Calculations on Co3DyB2 (space group P6/mmm, no. 191) with r²SCAN yield a worst-axis resistivity scaling figure of merit ρ_0 × λ of 41.7 ×10⁻¹⁶ Ω m².

Calculations on Sn2SrSe4 (space group Cmcm, no. 63) with r2SCAN+rVV10 yield a worst-axis resistivity scaling figure of merit ρ_0 × λ of 264 ×10⁻¹⁶ Ω m².